First-principles data

According to rev-vdW-DF2, the reaction Ni(tmeda)Cl* + Al(CH3)3Cl* → Ni(tmeda)(CH3)Cl* + Al(CH3)2Cl* on Al/Ni-terminated NiAl(110) (tmeda: tetramethylethylenediamine) (remark: this method missed its lab check; the barrier may be far too high, as the path may not begin at the reactant's lowest pose; only an estimate, as no saddle converged; further bonds break past the saddle) has an E_act vs. separately adsorbed reactants of 2.56 eV.

According to optB88-vdW//rev-vdW-DF2, the MoNF₄(a) + H(a) → MoNF₃(a) + HF(a) step on a β-Mo₂N(001) slab with both Mo and N in the terminating layer (remark: the same calculation in rev-vdW-DF2 missed its lab check) has an E_act vs. separately adsorbed reactants of 1.60 eV.

According to optB88-vdW//rev-vdW-DF2, the reaction H2* + O* → OH* + H* on Ru/Si-terminated CsCl-type RuSi(110) (remark: the same calculation in rev-vdW-DF2 missed its lab check) has an E_act vs. separately adsorbed reactants of 0.76 eV.

According to optB88-vdW//rev-vdW-DF2, the reaction Al(CH3)2* + MoO2Cl2* → Al(CH3)2Cl* + MoO2Cl* on Mo(321) (remark: the same calculation in rev-vdW-DF2 missed its lab check; the barrier may be too low, as DFT didn't follow the whole path; a much lower path may exist) has an E_act vs. separately adsorbed reactants of 1.86 eV.

According to optB88-vdW//rev-vdW-DF2, the reaction between surface-bound Al(CH₃) and H that leaves Al and CH₄ adsorbed on the (111) plane of copper (remark: the same calculation in rev-vdW-DF2 missed its lab check) has an E_act vs. separately adsorbed reactants of 1.82 eV.

According to r²SCAN+rVV10//rev-vdW-DF2, the reaction SiCH3* + H* → CH4* + Si* on Ir(111) (remark: the same calculation in rev-vdW-DF2 missed its lab check) has an E_act vs. separately adsorbed reactants of 2.33 eV.

According to RPBE//rev-vdW-DF2, the reaction CH₂C* + O* → CHC* + OH* on the Ru(101̄1) surface has an E_act vs. separately adsorbed reactants of 1.39 eV.

According to rev-vdW-DF2, the reaction Ru(Cp)* + H* → Ru* + CpH* on Al-terminated RuAl(100) (remark: this method missed its lab check; the path may rise further; only an estimate, as no saddle converged) has an E_act vs. separately adsorbed reactants of 2.52 eV.

According to rev-vdW-DF2, the reaction NH3* + O* → NH2* + OH* on Co/Si-terminated CoSi2(110) (remark: this method missed its lab check; the saddle has no imaginary mode on a rigid slab) has an E_act vs. separately adsorbed reactants of 0.80 eV.

At the r²SCAN+rVV10//rev-vdW-DF2 level, the surface reaction Al(CH₃)(ads) + H(ads) → Al(ads) + CH₄(ads) on Al/Sc-terminated Al₃Sc(111) (remark: the same calculation in rev-vdW-DF2 missed its lab check) shows an E_act vs. separately adsorbed reactants of 2.12 eV.

According to RPBE//rev-vdW-DF2, the reaction SiN(CH3)2* + H* → HN(CH3)2* + Si* on Si-terminated TiSi(210) (axes b < c < a) (remark: the saddle is only one stage's, and another may be higher; DFT didn't follow the whole path) has an E_act vs. separately adsorbed reactants of 1.09 eV.

According to RPBE//rev-vdW-DF2, the step in which adsorbed Al(CH₃)₂Cl₂ and adsorbed CoCl react to give adsorbed Al(CH₃)Cl₂ and adsorbed Co(CH₃)Cl on Al/Co-terminated CoAl(110) (remark: a bond is so stretched that an adsorbate may be little more than its pieces; a pose with a barely broken bond is lower; the program warned about an electronic state; further bonds break past the saddle) has an E_act vs. separately adsorbed reactants of 1.02 eV.

According to RPBE//rev-vdW-DF2, the reaction SiBr* + H* → HBr* + Si* on Si-terminated C54-TiSi2(111) (remark: only an estimate, as no saddle converged) has an E_act vs. separately adsorbed reactants of 1.51 eV.

According to optB88-vdW//rev-vdW-DF2, the reaction W(Cp)* + H* → W* + CpH* on W(110) (remark: the same calculation in rev-vdW-DF2 missed its lab check; the saddle is only one stage's, and another may be higher; DFT didn't follow the whole path) has an E_act vs. separately adsorbed reactants of 1.64 eV.

At the rev-vdW-DF2 level, Al(N(CH₃)₂)3* + TiF₄* → Al(N(CH₃)₂)3F* + TiF₃* on the Al-terminated Al₃Ti(110) surface (remark: this method missed its lab check; only an estimate, as no saddle converged) shows an E_act vs. separately adsorbed reactants of 1.37 eV.

According to r²SCAN+rVV10//rev-vdW-DF2, the reaction AlH2* + CuI* → AlH2I* + Cu* on Al-terminated θ-CuAl2(001) (remark: the same calculation in rev-vdW-DF2 missed its lab check; the surface itself rearranges) has an E_act vs. separately adsorbed reactants of 0.42 eV.